When europium dysprosium sulfide (EuDy2S4) (Pnma) is calculated with r2SCAN, the average Eu Bader charge is 1.54 e, the average Dy Bader charge is 1.96 e and the average S Bader charge is -1.36 e.
We ran r2SCAN on potassium bismuth titanium oxide (KBiTiO4) (P2_1/c) and found that its average K Bader charge is 0.84 e, its average Bi Bader charge is 1.93 e, its average Ti Bader charge is 2.26 e and its average O Bader charge is -1.26 e.
We ran r2SCAN on tantalum vanadium antimonide (TaV2Sb) (Ama2) and found that its average Ta Bader charge is 0.19 e, its average V Bader charge is 0.52 e and its average Sb Bader charge is -1.22 e.
We ran r2SCAN on CrFeCo14 (P4/mmm) and found that its average Cr Bader charge is 0.70 e, its average Fe Bader charge is 0.34 e and its average Co Bader charge is -0.07 e.
When Sc4Pd2ZnIn intermetallic (R-3m) is calculated with r2SCAN, the average Sc Bader charge is 1.53 e, the average Pd Bader charge is -1.86 e, the average Zn Bader charge is -1.25 e and the average In Bader charge is -1.14 e.
We ran r2SCAN on Zr4TcZn3 intermetallic (P4/mmm) and found that its average Zr Bader charge is 1.21 e, its average Tc Bader charge is -1.59 e and its average Zn Bader charge is -1.08 e.
When Pb2Cs3I5Cl2 (I4/mmm) is calculated with r2SCAN+rVV10, the average Cs Bader charge is 0.87 e, the average Pb Bader charge is 1.06 e, the average I Bader charge is -0.64 e and the average Cl Bader charge is -0.77 e.
When C8H3Cl2FN2 (P21/c) is calculated with r2SCAN+rVV10, the average C Bader charge is 0.40 e, the average H Bader charge is 0.12 e, the average N Bader charge is -1.26 e, the average Cl Bader charge is -0.18 e and the average F Bader charge is -0.69 e.
When Sr3Pd2Bi3 intermetallic (Cmcm) is calculated with r2SCAN+rVV10, the average Sr Bader charge is 1.36 e, the average Pd Bader charge is -0.86 e and the average Bi Bader charge is -0.79 e.
When MgAg7 intermetallic (Fm-3m) is calculated with r2SCAN, the average Mg Bader charge is 1.55 e and the average Ag Bader charge is -0.22 e.
When lanthanum iridium silver germanide (La2Ir4AgGe3) (P-4m2) is calculated with r2SCAN, the average La Bader charge is 1.66 e, the average Ir Bader charge is -1.00 e, the average Ag Bader charge is -0.08 e and the average Ge Bader charge is 0.26 e.
We ran r2SCAN on strontium gallium silicide (Sr3Ga3Si2) (Cmcm) and found that its average Sr Bader charge is 1.34 e, its average Ga Bader charge is -0.61 e and its average Si Bader charge is -1.09 e.
When ordered Ba0.5Sr0.5Pd (Amm2) is calculated with r2SCAN, the average Ba Bader charge is 1.12 e, the average Sr Bader charge is 1.31 e and the average Pd Bader charge is -1.22 e.
We ran r2SCAN on barium copper gallium germanide (Ba2Cu4GaGe3) (P-4m2) and found that its average Ba Bader charge is 1.23 e, its average Cu Bader charge is -0.24 e, its average Ga Bader charge is -0.02 e and its average Ge Bader charge is -0.49 e.
When SrPdCuGa2 intermetallic (P4/nmm) is calculated with r2SCAN, the average Sr Bader charge is 1.38 e, the average Pd Bader charge is -0.69 e, the average Cu Bader charge is -0.60 e and the average Ga Bader charge is -0.05 e.
We ran r2SCAN on FePt2Ag intermetallic (R-3m) and found that its average Fe Bader charge is 0.71 e, its average Pt Bader charge is -0.43 e and its average Ag Bader charge is 0.15 e.